DFT results

[r2SCAN meta-GGA] Ba2Ti2Te5 (#6) (remark: the magnetic order is undecided): largest atomic moment = 0.95 μB, magnetisation = 0.08 T, size of the spin polarisation at Fermi level = 68 %, lead of parallel spins over the best other order = 0.0 meV per magnetic atom
[r2SCAN meta-GGA] Cs4SiI3 (I-43m), (210) surface: surface energy = 0.13 J/m2
[r2SCAN meta-GGA] Ni11Sb (#164): shear modulus = 87 GPa, Young's modulus = 227 GPa
[r2SCAN+U] Cu5MnO4 (#2): largest atomic moment = 3.39 μB, magnetisation = 0.00 T, lead of parallel spins over the best other order = -27 meV per magnetic atom
[r2SCAN meta-GGA] ZrNbMn3Al (P-3m1): volume = 15.8 Å³/atom
[r2SCAN meta-GGA] LaAu3C3 (#164): formation energy = -0.38 eV/atom
[r2SCAN meta-GGA] Ta3N2 (P321): formation energy = -1.10 eV/atom
[r2SCAN+rVV10] YNbPd2Se5 (P1): density = 6.35 g/cm³, cohesive energy = 4.72 eV/atom, states at Fermi level = 0.318 per eV per atom
[r2SCAN+rVV10] Mn3Se2S (#59): net magnetic moment = 0.00 μB/atom
[r2SCAN meta-GGA] Zr2Ga (#140): density = 6.86 g/cm³, cohesive energy = 5.27 eV/atom, states at Fermi level = 0.85 per eV per atom
[r2SCAN+U] CoPd2ZrO6 (#2): density = 6.70 g/cm³
[r2SCAN meta-GGA] YIn3O3 (#214): net magnetic moment = 0.00 μB/atom